Computed values

formula, space group, case, functional, remark, result
NbTaLiKO₆, R3, -, PBEsol, doubtful, direction-averaged hole mass mh (harmonic mean) 2.197 mₑ
SnSiO₄, C2, "(010)-plane biaxial strain: +3%, cell clamped out of plane", LDA, doubtful, direction-averaged hole mass mh (harmonic mean) 5.896 mₑ
MgHgZnTe3, Imm2, +2% uniaxial strain along [010], LDA, -, direction-averaged hole mass mh (harmonic mean) 0.148 mₑ
Mo₃WS₇Te, P3m1, -, GFN1-xTB (tight binding), -, direction-averaged hole mass mh (harmonic mean) 0.951 mₑ
Si₂GeO₆, C2, [010] axis strained uniaxially by +0.5%, optB88-vdW, doubtful, direction-averaged hole mass mh (harmonic mean) 3.572 mₑ
Sn₂GeSiO₈, Cmm2, -, SCAN, -, direction-averaged hole mass mh (harmonic mean) 1.557 mₑ
ZnK₄PAs, R3m, -, PBE, doubtful, direction-averaged hole mass mh (harmonic mean) 2.267 mₑ
HfZnSb₂, R3m, -, PBE, doubtful: the gap is so narrow that the bands may be inverted, direction-averaged hole mass mh (harmonic mean) 0.402 mₑ
alpha-aluminum orthophosphate, -, -, PBE, doubtful, direction-averaged hole mass mh (harmonic mean) 3.733 mₑ
Zn3SeTe2, Imm2, -, LDA, -, direction-averaged hole mass mh (harmonic mean) 0.149 mₑ; arithmetic mean of the Voigt and Reuss shear moduli 27.79 GPa; E_VRH 72.19 GPa; Poisson's ratio (Hill) 0.299; aggregate compressional wave velocity VP 4.095 km/s
TiHfSr₂O₆, I4/m, -, r2SCAN, doubtful, direction-averaged hole mass mh (harmonic mean) 1.798 mₑ
lanthanum zirconium oxide pyrochlore, -, -, PBEsol, doubtful, direction-averaged hole mass mh (harmonic mean) 0.805 mₑ